1. gas-phase reaction cyclo[CH2CH2CH2CH2CH2CH2] → cyclo[CH2CH2CH2CH2CH2CH] + H: optB88-vdW//PBE0-D3(BJ) ΔH_298K of reaction 402.0 kJ/mol